First-principles data

Calculations on a silicon atom occupying a zirconium lattice site (SiZr) in baddeleyite (zirconium dioxide) (charge -1, spin 1/2, about C1 symmetry, nucleus: O with 1 Si at 1.67 Å and 2 Zr at 2.12 to 2.20 Å, 1.67 Å from the atom with the most spin) with r²SCAN on HSE06 geometries yield a ¹⁷O NQCC of -2.70 MHz and a net spin within the atom's Voronoi cell of 0.054 electrons.
Calculations on the phosphorus-vacancy pair (PSi–VSi) in quartz (silica) (P3221) (charge 0, spin 1/2, about C1 symmetry, nucleus: O with 1 O at 1.33 Å and 1 Si at 1.69 Å, part of the defect, 1.33 Å from the atom with the most spin) with r²SCAN on HSE06 geometries yield a ¹⁷O NQCC of -12.9 MHz and a net spin within the atom's Voronoi cell of 0.271 electrons.
With r²SCAN on HSE06 geometries, we obtain for a vacancy of Zr in ZrSiO4 (I41/amd) (charge +1, spin 1/2, about C1 symmetry, nucleus: O with 2 O at 1.42 to 1.43 Å, part of the defect, 2.97 Å from the atom with the most spin) (remark: the state is in doubt) a ¹⁷O NQCC of 25.3 MHz and a net spin within the atom's Voronoi cell of 0.000 electrons.
With HSE06, we obtain for the fluorine-vacancy pair (FO–VGe) in argutite (germania) (charge -2, spin 1/2, about Cs symmetry, nucleus: O with 2 Ge at 1.77 to 1.78 Å, 2.79 Å from the atom with the most spin, mean of 2 alike) (remark: the sign means little, as η is near 1) a ¹⁷O NQCC of -6.91 MHz and a ηQ of 0.91.
With r²SCAN on HSE06 geometries, we obtain for the hydrogen-hydrogen pair (H_i–H_i) in rutile (titanium dioxide) (charge 0, spin 1, about C1 symmetry, nucleus: O with 3 Ti at 1.87 to 2.02 Å, 2.02 Å from the atom with the most spin, mean of 2 alike) (remark: the sign means little, as η is near 1) a ¹⁷O NQCC of 1.15 MHz.
Calculations on the aluminum-nitrogen pair (AlGa–NO) in IGZO (P2/m) (Ga and Zn ordered in rows, charge +2, spin 1/2, on the O site with 2 Ga and 2 Zn at a mean 1.99 Å, about Cs symmetry, nucleus: O with 1 N at 1.37 Å, 1 Al at 2.04 Å and 1 In at 2.23 Å, 1.37 Å from the atom with the most spin) with r²SCAN on HSE06 geometries yield a ¹⁷O NQCC of -10.9 MHz and a net spin within the atom's Voronoi cell of 0.321 electrons.
With PBEsol on HSE06 geometries, we obtain for the aluminum-fluorine pair (AlHf–FO) in baddeleyite-type hafnia (charge +1, spin 1/2, on the O site with 3 Hf at a mean 2.08 Å, about C1 symmetry, nucleus: O with 3 Hf at 2.05 to 2.15 Å, 2.67 Å from the atom with the most spin) (remark: a lower, rearranged state exists; the sign means little, as η is near 1) a ¹⁷O NQCC of 0.88 MHz.
With PBEsol on HSE06 geometries, we obtain for the nitrogen-nitrogen pair (NO–NO) in bixbyite indium(III) oxide (charge +1, spin 1/2, about C2 symmetry, nucleus: O with 4 In at 2.11 to 2.24 Å, 2.92 Å from the atom with the most spin, mean of 2 alike) a ¹⁷O NQCC of 0.98 MHz and a net spin within the atom's Voronoi cell of 0.008 electrons.
With DD-PBE0 on HSE06 geometries, we obtain for a vacancy of Ge next to interstitial O in diamond-cubic Ge (Fd-3m) (at the measured lattice, charge -1, spin 1/2, about Cs symmetry, nucleus: O with 2 Ge at 1.84 Å, part of the defect, 2.89 Å from the atom with the most spin) (remark: probably depends on the cell's size; sensitive to the k-mesh) a ¹⁷O NQCC of -8.73 MHz and a net spin within the atom's Voronoi cell of 0.028 electrons.
With r²SCAN on HSE06 geometries, we obtain for Cu on Ga's site in beta-Ga2O3 (C2/m) (charge +1, spin 3/2, on the Ga site with 6 O at a mean 2.00 Å, about Cs symmetry, nucleus: O with 3 Ga at 1.86 to 2.08 Å and 1 Cu at 2.03 Å, 2.03 Å from the atom with the most spin, mean of 2 alike) a ¹⁷O NQCC of -2.63 MHz and a net spin within the atom's Voronoi cell of 0.135 electrons.
With r²SCAN on HSE06 geometries, we obtain for the hydrogen-hydrogen pair (H_i–H_i) in disilicon dinitride oxide (Cmc21) (charge +1, spin 1/2, about C1 symmetry, nucleus: O with 2 Si at 1.62 to 1.63 Å, 2.42 Å from the atom with the most spin) (remark: this charge is never the stable one) a ¹⁷O NQCC of -5.06 MHz and a net spin within the atom's Voronoi cell of 0.024 electrons.
Calculations on a copper atom occupying an aluminum lattice site (CuAl) in alpha-aluminum oxide (R-3c) (charge 0, spin 1, about C3 symmetry, nucleus: O with 4 Al at 1.85 to 1.98 Å, 4.18 Å from the atom with the most spin, mean of 3 alike) with r²SCAN on HSE06 geometries yield a ¹⁷O NQCC of 2.26 MHz and a net spin within the atom's Voronoi cell of 0.011 electrons.
With r²SCAN on HSE06 geometries, we obtain for the vacancy-vacancy pair (VO–VZr) in HZO (Pc) (polar orthorhombic phase, Hf and Zr in alternate (001) planes, charge -3, spin 1/2, on the O site with 1 Hf and 2 Zr at a mean 2.11 Å, about C1 symmetry, nucleus: O with 2 Zr at 2.09 to 2.27 Å and 2 Hf at 2.12 to 2.25 Å, 2.09 Å from the atom with the most spin) a ¹⁷O NQCC of -1.29 MHz and a net spin within the atom's Voronoi cell of 0.015 electrons.
Calculations on a vacancy of Sr next to interstitial H in tetragonal SrTiO3 (I4/mcm) (charge 0, spin 1/2, about C1 symmetry, nucleus: O with 2 Ti at 1.88 to 1.98 Å and 3 Sr at 2.61 to 2.78 Å, 2.77 Å from the atom with the most spin) with HSE06 (remark: this charge is never the stable one; some of the distortion may be the host's own; the sign means little, as η is near 1) yield a ¹⁷O NQCC of -1.23 MHz and a ηQ of 0.91.
Calculations on a vacancy of O next to a vacancy of Si in HfSiO4 (I41/amd) (charge -3, spin 1/2, about Cs symmetry, nucleus: O with 1 Si at 1.62 Å and 2 Hf at 2.14 to 2.24 Å, 2.14 Å from the atom with the most spin) with PBEsol on HSE06 geometries (remark: the sign means little, as η is near 1) yield a ¹⁷O NQCC of -2.65 MHz.
Calculations on N on O's site next to a vacancy of Zn in wurtzite ZnO (P63mc) (charge -2, spin 1/2, about Cs symmetry, nucleus: O with 4 Zn at 1.95 to 2.03 Å, 3.12 Å from the atom with the most spin, mean of 2 alike) with r²SCAN on HSE06 geometries yield a ¹⁷O NQCC of 0.66 MHz and a net spin within the atom's Voronoi cell of 0.006 electrons.
Calculations on the vacancy-hydrogen pair (V_Mg–H_i) in magnesium oxide (charge 0, spin 1/2, about C4v symmetry, nucleus: O with 6 Mg at 2.08 to 2.15 Å, 2.94 Å from the atom with the most spin, mean of 4 alike) with r²SCAN on HSE06 geometries (remark: HSE06, which gave the structure, may spread the hole too far) yield a ¹⁷O NQCC of -0.75 MHz and a net spin within the atom's Voronoi cell of 0.035 electrons.
Calculations on a carbon atom occupying an oxygen lattice site (CO) in rutile tin dioxide (charge -1, spin 1/2, about C2v symmetry, nucleus: O with 3 Sn at 2.03 to 2.10 Å, 3.0 Å from the atom with the most spin, mean of 4 alike) with r²SCAN on HSE06 geometries yield a ¹⁷O NQCC of 6.13 MHz and a net spin within the atom's Voronoi cell of 0.016 electrons.